DFT results

Task: estimate the PBE0-D3(BJ) result for gaseous Pb(NMe2)4.
Answer: Pb-L bond length (L bound through N) 2.138 Å, intrinsic atomic orbital (IAO) charge of the central Pb atom 1.28 e and QTAIM atomic charge q(Pb) at the central atom 1.71 e

Task: estimate the PBE0-D3(BJ) result for gaseous Pb(NH2)2.
Answer: Pb-L bond length (L bound through N) 2.120 Å, intrinsic atomic orbital (IAO) charge of the central Pb atom 0.76 e and QTAIM atomic charge q(Pb) at the central atom 1.06 e